First-principles data

intermetallic Sc2ZnPb (P4/mmm), (110) surface plane, 9.8 Å thick film by PBE (remark: doubtful: it includes the strain energy of another functional's geometry) → surface energy 0.8 J/m²
CaCu5 (P6/mmm) by PBEsol → lattice constant a 5.029 Å, lattice constant c 3.986 Å [measured: a = 5.092, c = 4.086 Å (D2d)]